1. reaction Rh(chd)* → Rh(cyclo[CH2CHCHCHCHCH])* + H* on Rh(211), chd: 1,3-cyclohexadiene: RPBE//rev-vdW-DF2 activation barrier relative to the adsorbed reactant 0.42 eV
2. CHNH₂* dissociation to NH₂* + CH* on RuAl(100)-Al: optB88-vdW//rev-vdW-DF2 (remark: the same calculation in rev-vdW-DF2 missed its lab check) activation barrier relative to the adsorbed reactant 0.60 eV
3. the gas-phase dissociative electron attachment e⁻ + WCpH → WH⁻ + Cp: B2GP-PLYP-D3(BJ)//ωB97X-D3(BJ) (remark: not checked against measurements; spin-contaminated) 0 K thermochemical threshold energy 3.62 eV
4. Sm-doped m-HfO₂ (P21/c), 6.25 cat% Sm, with 1.56% compensating O vacancies, cell and ions relaxed to zero stress, single Hf₃₀Sm₂O₆₃ SQS cell: r2SCAN+rVV10 (remark: not checked against measurements) relative energy (polar Pca2_1 phase = 0) -25.2 meV per formula unit
5. gallium nitride, defect pair of a vacant Ga site and H at an interstitial site (Va_Ga–Hᵢ), most stable geometry for each charge state: HSE06 (remark: not checked against measurements) ΔV_rel (q = -1, EF = EV) 2.4 Å3, relaxation volume ΔV_rel of the -1 charge state, Fermi energy at the conduction band edge -3.7 Å3, strain derivative of the defect formation energy, dE_f/dε, for biaxial tension in the (001) plane, q = -1, EF at the VBM -10 meV/%, rate of change of the formation energy with uniaxial-stress tensile strain along [100], q = -1, Fermi energy at the valence band edge, lowest value over orientations -6 meV/%, formation energy change per unit tensile strain under [100] uniaxial stress, highest value over orientations, q = -1, EF at the valence band maximum 2 meV/%
6. suspended 8-cation-layer-thick membrane cut parallel to the (010) plane of polar orthorhombic HfO₂ (Pmn2_1), orientation given in the axes of a 3.4 × 5.1 × 3.8 Å cell, both faces clean: LDA on r2SCAN+rVV10 geometries (remark: not checked against measurements; it may have no barrier to the lower form; only metastable) surface energy per unit area (mean of both faces) 1.24 J m⁻², energy with respect to the bulk monoclinic (P21/c) phase 349.8 meV per cation, vacuum-level difference ΔE_vac between the two sides (absolute value) 0.00 eV
7. K3Au5In [Imma], r2SCAN structure, axes a < c < b: PBEsol Sharvin conductance per unit area through the (111) plane 0.218 ×10¹⁵ S/m²
8. the reaction CCHCHCHCHC* → 2 CHCHC* on Ru(10-15): RPBE//rev-vdW-DF2 activation barrier relative to the adsorbed reactant 0.74 eV
9. gaseous [V(OiPr)4]2: r2SCAN-D4//PBE0-D3(BJ) (remark: a ground state's spin is unsure) ΔE(BS singlet − triplet) 0.6 kJ mol⁻¹
10. amorphous oxide with a metal composition of In:Ga:Zn = 5:1:6, Zn atom (bonded to 3 O; to 4 O without the defect; 3.45 Å from the defect) at an O vacancy holding one H (charge +1; as H on metal; the missing O was bonded to 1 In, 1 Ga and 2 Zn; nearest metals Zn at 1.9 Å, In at 2.0 Å, Ga at 2.9 Å, Zn at 3.5 Å and Zn at 3.6 Å): HSE06 on r2SCAN geometries (remark: such values missed their lab check; a learned potential made the glass; includes a lasting rearrangement of the glass) ⁶⁷Zn NQCC (C_Q) 52.7 MHz
11. gas-phase reaction SiMe2(OH)2 → SiMe2(OH) + OH: PBE0-D3(BJ) Si-O internuclear distance to the outgoing ligand in the undissociated reactant 1.653 angstrom, total Mayer-Wiberg bond order to the leaving ligand 0.78, relaxed bond stiffness (inverse compliance) of the bond being cleaved 448 N/m, q_Bader(leaving ligand) in the reactant -0.83 e, vertical bond dissociation energy, electronic energy only 550 kJ mol⁻¹
12. clean (110) surface of tungsten, surface W atom (bonded to 10 W, and to Cl of the adsorbate; level with the adsorbate-free surface's top heavy atom; one of 2 alike) beside reacted AlMe2Cl (split into C2H6Al (on W) and Cl (on W)), at a coverage of 0.88/nm²: RPBE ΔSCF on r2SCAN+rVV10 geometries (remark: its lab check passed, but had no case like this; other products may be lower) W 4f7/2 binding energy (referenced to the Fermi level, calibrated to one measured line) 31.25 eV, W 4f7/2 core-level shift with respect to the substrate line -0.14 eV
13. Os–Bi pair (neutral atoms, isolated), lowest-lying state found, measured from the free-atom dissociation limit: scalar-relativistic ωB97M-V (remark: not checked against measurements) interaction energy ΔE_int at 0.45 Å 8211.3 eV, interaction energy ΔE_int at 0.5 Å 5702.8 eV, interaction energy ΔE_int at 0.6 Å 2980.8 eV, interaction energy ΔE_int at 0.7 Å 1676.4 eV, interaction energy ΔE_int at 0.8 Å 985.0 eV, interaction energy ΔE_int at 0.9 Å 599.9 eV
14. amorphous Ga-Zn oxide (Ga:Zn = 1:2), Ga atom (bonded to 4 O; 3.68 Å from the defect) at an O vacancy (charge +2; the missing O was bonded to 4 Zn; nearest metals Zn at 2.1 Å, Zn at 2.4 Å, Zn at 2.5 Å, Zn at 2.9 Å and Ga at 3.0 Å): r2SCAN (remark: such values missed their lab check; a learned potential made the glass; includes a lasting rearrangement of the glass) gallium-71 quadrupolar coupling C_Q 18.5 MHz, ηQ 0.25
15. anatase TiO2 with 4 interstitial H and 1 Ti vacancy in 16 formula units, lowest-energy configuration found, relaxed to zero stress, space group P-4, parent anatase axes with a ≤ b, single domain at 0 K and constant strain: PBEsol (remark: the same calculation in r2SCAN+rVV10 missed its lab check) effective dielectric constant along the b axis over a ±1 MV/cm field range 63.3, ΔPb from 0 to 1 MV/cm (E ∥ b) 5.52 μC/cm2, b-axis energy storage density (ESD) at 1 MV/cm 2.71 J/cm³
16. clean (101) face of TiO₂ in the anatase structure, Cl atom (in Cl3MoO; bonded to Mo; Cl-Mo 2.29 Å) of reacted MoOCl4 (split into Cl3MoO (on O and Ti) and Cl (on Ti)), at a coverage of 0.86/nm²: r2SCAN ΔSCF on r2SCAN+rVV10 geometries (remark: its lab check passed, but had no case like this; other products may be lower) Cl 2p3/2 binding energy (referenced to the vacuum level of the adsorbate-free surface, calibrated to one measured line) 204.17 eV
17. amorphous In-Ga oxide (In:Ga = 3:1), O atom (bonded to 3 In; 3.70 Å from the defect) at interstitial H (charge -1; as H on metal; nearest metals In at 1.8 Å, In at 2.0 Å, Ga at 2.4 Å, In at 2.9 Å and In at 3.5 Å): r2SCAN (remark: not checked against measurements; a learned potential made the glass; usually not the lowest form at this charge; includes a lasting rearrangement of the glass; without the cell's charged background, about 0.2 eV higher per unit of positive charge; with the core hole its sign may differ) O 1s binding energy shift in the initial-state approximation, relative to the O mean in the pristine film 0.05 eV, change in the atom's initial-state O 1s binding energy on introducing the defect 0.16 eV
18. cyclo[CH(SiI2)CHCHCHCH] adsorbed on Si-terminated TaSi2(10-12): r2SCAN+rVV10//rev-vdW-DF2 (remark: the same calculation in rev-vdW-DF2 missed its lab check; some starts fell apart, so it may be short-lived) ΔE_form (ref. HI(g), SiH₄(g), CH₄(g), H₂(g)) 3.01 eV
19. Si–Sb pair (neutral atoms, isolated), lowest-lying state found, measured from the free-atom dissociation limit: scalar-relativistic CCSD(T) (remark: not checked against measurements) interaction energy ΔE_int at 1.3 Å 34.48 eV, interaction energy ΔE_int at 1.4 Å 22.70 eV, interaction energy ΔE_int at 1.5 Å 14.35 eV, interaction energy ΔE_int at 1.6 Å 8.427 eV, interaction energy ΔE_int at 1.8 Å 1.468 eV, interaction energy ΔE_int at 2 Å -1.521 eV
20. first intermediate in the aqueous cleavage of the Si-N bond of SiCl(OH)2-NHSiH3 (a cluster model of nitride with leftover Cl) by water (helped by H3PO4), 3 further explicit waters, etchant at 1 mol/L, associative path; at this point: adduct: B3LYP-D4/C-PCM d(Si–N) for the bond to the leaving group 1.749 angstrom
21. the reaction Al(N(CH3)2)Cl2* → AlCl2* + N(CH3)2* on Al-terminated Al3Ti(110): harmonic transition-state theory on rev-vdW-DF2 (remark: this method missed its lab check on barriers) log10 k_fwd (s⁻¹) at 200 °C 4.0, log10 k_fwd (s⁻¹) at 300 °C 5.7, log10 k_fwd (s⁻¹) at 400 °C 6.9, log10 of the reverse reaction rate per site in s⁻¹ at unit coverages and 300 °C 7.7, log10 of the reactive sticking coefficient at 300 °C 0.0
22. unsupported 6-cation-layer Hf₀.₅Zr₀.₅O₂ (100) slab cleaved from the monoclinic P21/c phase, alternating Hf and Zr planes, 1 O adsorbed as peroxide on each surface per 27 Å² cell: one-shot HSE06 on r2SCAN+rVV10 orbitals and geometries (remark: this method missed its lab check; the k-mesh can miss a band edge) ionisation potential from the bulk valence band maximum at the higher-vacuum-level face 9.61 eV, IE from the bulk valence band edge (lower-E_vac face) 8.68 eV
23. gaseous TaCl2Br, name: bromodichlorotantalum: ωB97X-D3(BJ) (remark: a ground state's spin is unsure) harmonic vibrational frequency of mode 1 of 6 (ascending order) 45 1/cm, harmonic vibrational frequency of mode 2 of 6 (ascending order) 63 1/cm, harmonic vibrational frequency of mode 3 of 6 (ascending order) 88 1/cm, harmonic vibrational frequency of mode 4 of 6 (ascending order) 276 1/cm, harmonic vibrational frequency of mode 5 of 6 (ascending order) 396 1/cm, harmonic vibrational frequency of mode 6 of 6 (ascending order) 402 1/cm
24. gas-phase reaction SnCl3(OEt) → SnCl3(OH) + C2H4: PBE0-D3(BJ) (remark: not checked against measurements) reaction enthalpy at 298 K 71.6 kJ mol⁻¹, molar reaction entropy Δ_rS_m at 298 K and 1 bar 171 J/(mol K)